First-principles data

argutite (GeO2); r2SCAN; on-site force constant of Ge (softest direction): 23.8 eV/Å²; on-site force constant of Ge (intermediate direction): 25.5 eV/Å²; on-site force constant of Ge (stiffest direction): 39.6 eV/Å²
AlN, germanium dopant on an aluminum site, defect charge of +1; PBEsol; on-site force constant of Ge (softest direction): 26.3 eV/Å²; on-site force constant of Ge (intermediate direction): 28.3 eV/Å²; on-site force constant of Ge (stiffest direction): 28.3 eV/Å²
zinc-blende AlP in F-43m, Ge on P's site, charge -1; r2SCAN; on-site force constant of Ge (in any direction): 12.9 eV/Å²
zinc-blende GeSi in F-43m, ordered model; HSE06; on-site force constant of Ge (in any direction): 13.1 eV/Å²
AlSb, germanium dopant on an aluminum site, defect charge of +1; HSE06 (remark: its small supercell probably lowers the symmetry); on-site force constant of Ge (softest direction): 9.7 eV/Å²; on-site force constant of Ge (intermediate direction): 9.8 eV/Å²; on-site force constant of Ge (stiffest direction): 9.8 eV/Å²
Si, germanium substitutional, uncharged; HSE06; on-site force constant of Ge (in any direction): 13.6 eV/Å²
alpha-Al2O3 in R-3c, Ge on Al's site, charge -1; HSE06; on-site force constant of Ge (softest direction): 9.9 eV/Å²; on-site force constant of Ge (intermediate direction): 14.9 eV/Å²; on-site force constant of Ge (stiffest direction): 15.0 eV/Å²
AlAs, germanium dopant on an arsenic site, defect charge of -1; HSE06; on-site force constant of Ge (in any direction): 12.1 eV/Å²
ZnInGaO4 in R3m, germanium dopant on a zinc site, ordered cell, defect charge +2; PBEsol (remark: its small supercell probably lowers the symmetry); on-site force constant of Ge (softest direction): 24.3 eV/Å²; on-site force constant of Ge (intermediate direction): 31.9 eV/Å²; on-site force constant of Ge (stiffest direction): 31.9 eV/Å²
GaSb, germanium dopant on a gallium site, defect charge of +1; PBEsol (remark: the host's gap nearly or wholly closes in this functional); on-site force constant of Ge (in any direction): 8.8 eV/Å²
zinc-blende BP, germanium dopant on a phosphorus site, defect charge of -1; HSE06; on-site force constant of Ge (in any direction): 21.3 eV/Å²
cassiterite (SnO2), germanium dopant on a tin site, uncharged; PBEsol; on-site force constant of Ge (softest direction): 16.6 eV/Å²; on-site force constant of Ge (intermediate direction): 17.8 eV/Å²; on-site force constant of Ge (stiffest direction): 26.2 eV/Å²